Calculated properties

Task: estimate the AM05 result for Zr6RuTe2 (P-62m, no. 189).
Answer: volume 21.0 Å³ per atom

Task: estimate the PBEsol result for Ir4Rh5 (I4/mmm, no. 139).
Answer: volume 13.7 Å³ per atom